DFT results

Formula; Case; Theory; Remark; Segregation energy at the most stable site, relative to a substitutional site in bulk Rh (negative = favorable segregation) [eV]
Mn at the Σ5 symmetric tilt grain boundary on the (310) plane with [001] tilt axis in fcc Rh; one solute atom per 0.91 nm²; r2SCAN; this method missed its lab check; -0.15
Co at the Rh/TiN coincidence phase boundary with (111) planes facing each other and N-terminated TiN; one solute atom per 1.00 nm², matched at 16:13 surface cells, rotated by 13.9°, TiN strained by -0.4% and -0.4%; r2SCAN; "not checked against measurements; an idealized interface, with no sites tried inside the TiN"; -0.42